First-principles data

Hf₃Pt (space group Pm3̄n) / DFT-PBEsol / formation energy per atom: -0.56 eV/atom
C₂H₇N₃S₂ (space group P1̄) / rVV10 / formation energy per atom: -0.04 eV/atom
PTe (space group Cmcm) / SevenNet-l3i5 (machine-learned potential) (remark: doubtful: it includes the strain energy of another functional's geometry) / formation energy per atom: 0.38 eV/atom
Pt₇Ni (space group Fm3̄m) / DFT-r2SCAN (remark: doubtful) / formation energy per atom: -0.05 eV/atom
In₂Sc₃BN₆ (space group Pm) / DFT-PBEsol / formation energy per atom: -0.89 eV/atom
Co4NiAl5 (space group P4/mmm) / DFT-HSE06 / formation energy per atom: -0.50 eV/atom
PbSnSb₂O₈ (space group C2/m) / MACE-MPA-0 (machine-learned potential) / formation energy per atom: -1.44 eV/atom
Co₆NiSn₂Si₂ (space group P3m1) / mBEEF (remark: doubtful: it includes the strain energy of another functional's geometry) / formation energy per atom: -0.18 eV/atom
Cu₂ZnSnS₂Se₂ (space group P1), P1 ordered phase, 50% dissimilar pairs / DFT-r2SCAN / formation energy per atom: -0.52 eV/atom
CaCoNi2Ga4 (space group R-3m) / MACE-MPA-0 (machine-learned potential) / formation energy per atom: -0.39 eV/atom
Sn8S5SeTe2 (space group P2/m) / MACE-MPA-0 (machine-learned potential) / formation energy per atom: -0.36 eV/atom
Sr₂TeI₂ (space group R3̄m) / SevenNet-0+D3(BJ) (machine-learned potential) / formation energy per atom: -1.94 eV/atom
TaCo5 (space group Cmmm), spins ferromagnetic / DFT-r2SCAN (remark: doubtful: it includes the strain energy of another functional's geometry) / formation energy per atom: -0.01 eV/atom
Cs₂MgSi (space group Cmcm) / PET-OMat-S (machine-learned potential) / formation energy per atom: 0.07 eV/atom
VPt₂Se₃Te₃ (space group Cm) / r2SCAN+rVV10 (remark: doubtful: it includes the strain energy of another functional's geometry) / formation energy per atom: -0.44 eV/atom
Nb₂WSi₃C₆ (space group P3m1) / DFT-r2SCAN / formation energy per atom: -0.04 eV/atom
LaAg3O4 (space group Pm-3n) / TM / formation energy per atom: -1.17 eV/atom
Ti₃VPt₂Si₃ (space group P3m1) / DFT-PBEsol / formation energy per atom: -0.25 eV/atom
In₆AlAs₆P (space group R3m) / SOGGA / formation energy per atom: -0.17 eV/atom
Ba₂CoNiSb₂ (space group P6̄m2) / GAM (remark: doubtful) / formation energy per atom: -0.16 eV/atom
MgTaRh₂ (space group Fm3̄m) / DFT-r2SCAN / formation energy per atom: -0.61 eV/atom
KCaTa₂O₆ (space group Cmmm) / DFT-r2SCAN / formation energy per atom: -3.05 eV/atom
Mg₃Nb₂O₈ (space group C2/m) / DFT-r2SCAN / formation energy per atom: -3.01 eV/atom
VFe (space group P4/mmm) / PET-OMat-S (machine-learned potential) / formation energy per atom: -0.13 eV/atom
AgY₃As₂Te₂ (space group P4̄m2) / optPBE-vdW / formation energy per atom: -0.94 eV/atom
C15b MgYNi₄ / mBEEF / formation energy per atom: -0.40 eV/atom
C₁₁H₁₅CuCl₂N₂O₂ (space group P1) / r2SCAN+D3(BJ)-ATM / formation energy per atom: -0.27 eV/atom
Sn6H12N3OP (space group R3m) / DFT-PBEsol (remark: doubtful: it includes the strain energy of another functional's geometry) / formation energy per atom: 0.23 eV/atom
Y3NiCd2 (space group P-3m1) / DFT-PBEsol / formation energy per atom: -0.32 eV/atom
Mg₆TiSe₈ (space group Fm3̄m) / r2SCAN+rVV10 / formation energy per atom: -1.41 eV/atom
SrGeF6 (space group R-3m) / RPA@r2SCAN / formation energy per atom: -3.25 eV/atom
Sc3PS2 (space group C2/c) / DFT-PBEsol / formation energy per atom: -1.89 eV/atom